With r²SCAN+SOC, we obtain for La2Pd4AuAl3 (P-4m2) a density of states N(E) averaged over approximately E_F ± 0.4 eV of 0.588 states/eV per atom.